Comparing methods with experiment: density

ScMnSi (P-62m): calculated: PBE 4.53 g/cm³; r2SCAN+rVV10 4.34 g/cm³; SCAN 4.36 g/cm³; r2SCAN 4.3 g/cm³ | expt.: 4.44 g/cm³ (Fe2P type, X-ray density, X-ray diffraction)
GdAl (Pbcm): calculated: r2SCAN 6.33 g/cm³ | expt.: 6.374 g/cm³ (rhombic, X-ray density)
Na3P (P63/mmc): calculated: HSE06+D3 1.96 g/cm³ | expt.: 1.75 g/cm³ (X-ray density); 1.74 g/cm³
Gd4GaSbS9 (Aea2): calculated: r2SCAN 5.45 g/cm³ | expt.: 5.54 g/cm³ (orthorhombic, single crystal, X-ray density)
BaMnO3 (P63mc): calculated: PBEsol 5.956 g/cm³ | expt.: 6.06 g/cm³ (α, BaNiO3 type, pycnometry)
LiInTe2 (I-42d): calculated: HSE06+D3 5.08 g/cm³ | expt.: 4.87 g/cm³ (tetragonal)
hydroxylherderite (CaBe(PO4)(OH)): calculated: r2SCAN 2.97 g/cm³ | expt.: 3 g/cm³ (hydroxylherderite, X-ray); 2.95 g/cm³ (hydroxyl-herderite)
YPO4 (I41/amd): calculated: PBEsol 4.979 g/cm³ | expt.: 4.277 g/cm³ (xenotime, X-ray cell); 4.307 g/cm³ (xenotime (zircon type), 299 K, X-ray diffraction); 4.31 g/cm³; 4.25 g/cm³ (xenotime)
hexagonal BaTiO3: calculated: r2SCAN+rVV10 5.92 g/cm³; PBE 5.718 g/cm³; r2SCAN 5.86 g/cm³; HSE06 5.92 g/cm³; r2SCANh 5.91 g/cm³; PBEsol 5.97 g/cm³ | expt.: 5.806 g/cm³ (hexagonal); 5.8 g/cm³ (hexagonal)
alpha-LiFe5O8: calculated: r2SCAN+U 4.74 g/cm³; r2SCAN 4.81 g/cm³ | expt.: 4.75 g/cm³ (ordered structure, x-ray)
ZrBeSi (P63/mmc): calculated: PBEsol 4.983 g/cm³; PBE 4.87 g/cm³; r2SCAN+rVV10 4.91 g/cm³; r2SCAN 4.89 g/cm³ | expt.: 4.95 g/cm³ (filled NiAs type, X-ray diffraction)
SrTm2S4 (Pnma): calculated: r2SCAN 5.53 g/cm³ | expt.: 5.58 g/cm³ (CaFe2O4 type, X-ray density)